Computed values

LuSbI6 in C2, -1% biaxial strain in the (001) plane
functional: r²SCAN+D3(BJ)
remark: without LO-TO splitting
highest-frequency Γ mode without LO–TO splitting: 163 cm-1

AgCd2AlS4 in I-42m, on the lattice of AgHg2AlS4
functional: HSE06 hybrid DFT
calculated energy band gap: 2.45 eV

AgHg2ScSe4 in I-42m
functional: MS2
calculated smallest direct gap: 0.894 eV

Ga5N4As in R3m
functional: r²SCAN+SOC
mean atomic volume: 13.3 A^3/atom

Hf1 S6 Ti1 Zr1 in P312, #149
functional: r²SCAN+D3(BJ)
lowest zone-center optical phonon frequency (negative if imaginary): 60.33 cm-1

As2 Bi4 S3 in P3̄m1, #164
functional: rVV10
hole effective mass (harmonic mean over directions): 0.210 m_0
arithmetic mean of the Voigt and Reuss shear moduli: 27.59 GPa
E_VRH: 68.65 GPa
C11: 100.2 GPa
C12: 27.58 GPa

Ca1 Cl4 Rb2 in I4/mmm, #139
functional: vdW-DF-cx
hole effective mass (harmonic mean over directions): 2.485 m_0
arithmetic mean of the Voigt and Reuss shear moduli: 11.43 GPa
E_VRH: 29.58 GPa
C11: 57.24 GPa
C12: 5.39 GPa

Ge3Pb5 in P-43m
functional: PET-OMAD-S (machine-learned potential)
remark: without LO-TO splitting
highest-frequency Γ mode without LO–TO splitting: 173 cm-1

Ba2BiTaO6 in C2/m, +1% uniaxial strain along [001]
functional: r2SCAN meta-GGA
εs: 119.6

ordered Na₀.₅Li₁.₅Se in P4̄m2, #115
functional: MACE-MPA-0 (machine-learned potential)
mean atomic volume: 20.6 A^3/atom

Br2 Cl4 Cs2 Ru1 in I4/mmm, #139
functional: MACE-MPA-0 (machine-learned potential)
ΔHf: -1.33 eV per atom

Br2 Hg1 I2 Na2 in P1, #1
functional: PET-OMat-S (machine-learned potential)
lowest zone-center optical phonon frequency (negative if imaginary): 26.17 cm-1